{"formula": "Mg2Ga", "sg": "P31c", "case": "Ge substituting for Ga (9-fold site), 1 in 18", "xc": "HSE06", "remark": "doubtful: the cells may differ in a second way, such as a distortion that only some of them made, so their differences needn't come from the stated change", "density of electronic states g(E) within roughly 0.4 eV on either side of the Fermi level [states/eV per atom]": 0.259}
{"formula": "MnCoPtGa(110) surface", "sg": "F-43m, #216", "case": "4.2 Å slab", "xc": "r2SCAN", "remark": "doubtful: it includes the strain energy of another functional's geometry", "E_surf [J/m²]": 1.74}
{"formula": "ordered In0.8Ga0.2As", "sg": "I-4, #82", "case": "neutral v_As center (next to 4 In), 40 atoms/cell", "expt.": "In0.8Ga0.2As (alloy, F-43m): band gap 0.51 eV (film, 300 K, direct; epitaxial single crystal on (100) GaAs, n = 1e17-1e18 cm-3, electroreflectance)", "xc": "HSE06", "theoretical largest gap near E_F [eV]": 0.992, "theoretical energy gap between occupied and unoccupied states [eV]": 0.000}
{"formula": "SrCuZn3(100) surface", "sg": "Cmcm, #63", "case": "6.0 Å slab", "xc": "PBEsol", "work function φ [eV]": 3.52}
{"formula": "enargite-type Cu3PSe4", "case": "B substituting for Cu (site 2 of 2), 16.7% B", "xc": "HSE06", "theoretical energy gap between occupied and unoccupied states [eV]": 0.808}
{"formula": "BaLaCuS3(010) surface", "sg": "P2_1/m, #11", "case": "6.1 Å slab", "xc": "HSE06", "ionization energy [eV]": 4.53}
{"formula": "Sn5Se6", "sg": "C2/m, #12", "xc": "PET-OMAD-S (machine-learned potential)", "polycrystalline shear modulus in the Voigt-Reuss-Hill approximation [GPa]": 13.85, "Young's modulus E in the Hill approximation [GPa]": 36.98, "isotropic Poisson ratio (VRH)": 0.335}
{"formula": "Ba2PtAl", "sg": "R3m", "case": "(11-20) surface, 8.9 Å film", "xc": "PBEsol", "work function φ [eV]": 2.66}